- WV3C4 (space group Amm2, No. 38): PET-OMAD-S (machine-learned potential) bulk modulus 221 GPa